DFT results

compound  space group  system  functional  remark  result
β-Ga2O3  C2/m  substitutional iron on the gallium site adjacent to substitutional carbon on the oxygen site, global-minimum configuration found for each charge state  DD-r²SCAN  the supercell may bias an open shell's anisotropy; not checked against measurements  min eig(Pij), elastic dipole tensor, q = -1, EF − E_VBM = 0 (positive for expansion) 4.1 eV; middle eigenvalue of the elastic dipole tensor, charge state -1, EF at the valence band maximum (positive for lattice expansion) 9.5 eV; elastic dipole tensor, max. principal value (q = -1, EF at VBM, > 0 for expansion) 12.1 eV
H out-diffusion at the Mo(111) surface  -  adsorbate density 15.5 H nm⁻² (8/cell), subsurface-to-surface path of the weakest-bound atom between its lowest-energy sites, initial depth up to 2.15 Å, remaining adsorbates on the surface  BEEF-vdW on rescaled rev-vdW-DF2 geometries  not checked against measurements; a lower route may have been missed  overall electronic energy barrier (w/o ZPVE) 0.12 eV
tetragonal GeO2  -  substitutional rhodium on the germanium site, spin magnetic moments of 2 and 1 μB in charge states +1 and 0, respectively  HSE06 hybrid DFT  such values missed their lab check  full width at half maximum of the emission band at 0 K for electron capture at charge +1 0.55 eV
centrosymmetric orthorhombic (Pbcn) Hf0.75Zr0.25O2 with Ba dopants on 3.12% of the metal sites and dopant-compensating vacancies on 1.56% of the O sites  -  zero external stress, random alloy modelled by one Hf23Zr8BaO63 SQS  r²SCAN+rVV10  not checked against measurements  pseudocubic short-axis length 4.967 Å; intermediate pseudocubic lattice parameter 5.203 Å; longest pseudocubic lattice constant 5.653 Å